Simulation summary

Calculations on the reaction MoCl5 → MoCl4* + Cl* at a full inhibitor layer of FC6H4NH2 (bound by FC6H4NH2 → C6H5NF* + ½ H2; 2.7 per nm²), less one molecule per cell, on W(110) (clean surface) (1.48 nm² cell, gas at 10 Pa) with transition-state theory on r²SCAN+rVV10 (remark: not checked against measurements; the inhibitors move aside, over an unknown barrier; with estimated vibrations) yield a Arrhenius activation energy of the reaction from the adsorbed state (400 °C) of 0.35 eV, a log10 of the prefactor of the reaction from the adsorbed state in s⁻¹ (400 °C) of 13.2, a log10 of the rate constant of the reaction from the adsorbed state in s⁻¹ (400 °C) of 10.6, a log10 of the reverse rate constant in s⁻¹ (400 °C) of 2.3 and a log10 of the reaction probability per collision (400 °C) of 0.0.

Calculations on the reaction [C6H6N]* + Si2Cl6 → Cl* + [C6H6N]Si(SiCl3)Cl2 at a full inhibitor layer of aniline (bound by aniline → C6H6N* + ½ H2; 4.5 per nm²) on clean TiN(100) (1.78 nm² cell) with r²SCAN+rVV10 (remark: not checked against measurements; its electronic state is in doubt; other bonds change too) yield a reaction energy (from the separated reactants to the adsorbed products) of -0.69 eV.

Calculations on the reaction N-H* + HfCp(NMe2)3 → N-Hf(C5H5)(NMe2)2* + HNMe2 (HfCp(NMe2)3 = (cyclopentadienyl)tris(dimethylamido)hafnium) on Si(100)-(2×1):NH2,H (one pair per dimer, NH2 confined to one side of the dimer row) (1.18 nm² cell, gas at 10 Pa) with transition-state theory on r²SCAN+rVV10 (remark: this method missed its lab check on sticking probabilities) yield a log10 of the net rate per site in s⁻¹, ignoring competing reactions (150 °C) of -2.1, a log10 of the net rate per site in s⁻¹, ignoring competing reactions (250 °C) of -2.7, a log10 of the net rate per site in s⁻¹, ignoring competing reactions (350 °C) of -3.1 and a log10 of the net rate per site in s⁻¹, ignoring competing reactions (450 °C) of -3.3.

With transition-state theory on optB88-vdW//r²SCAN+rVV10, we obtain for HfCl4 adsorbed on a full inhibitor layer of (dimethylamino)trimethylsilane (bound by SiMe3(NMe2) → SiC3H9* + C2H6N*; 1.1 per nm²), less one molecule per cell, on molybdenum (110) surface with an ordered (2×1) oxygen adlayer in three-fold hollows at half-monolayer coverage (1.82 nm² cell, gas at 10 Pa) (remark: not checked against measurements; with estimated vibrations) a log10 of the equilibrium fractional coverage by the intact molecule, ignoring reactions (250 °C) of 0.0.

With rev-vdW-DF2//r²SCAN+rVV10, we obtain for the reaction CoCp(CO)2 → Co(C5H5)(CO)* + CO* (CoCp(CO)2 = dicarbonyl(cyclopentadienyl)cobalt) at a full inhibitor layer of aniline (bound by aniline → C6H6N* + ½ H2; 5.4 per nm²), less one molecule per cell, on Cu(111) (clean surface) (1.48 nm² cell) (remark: not checked against measurements) a reaction energy (from the separated reactants to the adsorbed products) of 1.75 eV.

With transition-state theory on r²SCAN+rVV10, we obtain for the reaction C10H23Si* + H2 → C10H24Si + H* at a full inhibitor layer of (dimethylamino)dimethyl(octyl)silane (bound by SiMe2(nOct)(NMe2) + H* → SiC10H23* + C2H7N; 2.8 per nm²) on a-SiO2 slab with 4.1 surface OH per nm² (1.45 nm² cell, gas at 10 Pa) (remark: this method missed its lab check on layers' densities and losses; crowded by its periodic images; one patch of a glass that a learned potential made; the reference surface relaxed to a lower form; the slab has a lower form) a log10 of the net rate per site in s⁻¹, ignoring competing reactions (150 °C) of -26.6, a log10 of the net rate per site in s⁻¹, ignoring competing reactions (250 °C) of -21.1, a log10 of the net rate per site in s⁻¹, ignoring competing reactions (350 °C) of -17.3 and a log10 of the net rate per site in s⁻¹, ignoring competing reactions (450 °C) of -14.6.

With HSE06-D3(BJ)//r²SCAN+rVV10, we obtain for the reaction [C8H18O3P]* + Mo(CO)6 → [C8H18O3P]Mo(CO)5* + CO at a full inhibitor layer of octylphosphonic acid (bound by OctPO3H2 + NH2* → PC8H18O3* + NH3; 4.3 per nm²) on amorphous Si3N4 with 4.3×10¹⁴ cm⁻² NH2 and 4.3×10¹⁴ cm⁻² NH (1.16 nm² cell) (remark: not checked against measurements; from a constrained structure, not a true saddle; its edge-sharing tetrahedra may be unusually reactive; one patch of a glass that a learned potential made; the slab has a lower form) a transition-state energy (relative to the separated reactants) of 4.34 eV and an activation barrier (from the adsorbed state) of 4.86 eV.

With r²SCAN+rVV10, we obtain for the reaction Hf(NMe2)4 → HfC8H24N4(H)* (in which the surface's O-H bond parts, with what it took from the surface in brackets; Hf(NMe2)4 = tetrakis(dimethylamido)hafnium) at a full inhibitor layer of benzotriazole (bound by benzotriazole + OH* → C6H4N3* + H2O; 4.2 per nm²) on a-HfO2 slab with 6.7 surface OH per nm² (1.19 nm² cell) (remark: not checked against measurements; one patch of a glass that a learned potential made; the inhibitors move aside, over an unknown barrier) a transition-state energy (relative to the separated reactants) of 1.38 eV and an activation barrier (from the adsorbed state) of 2.24 eV.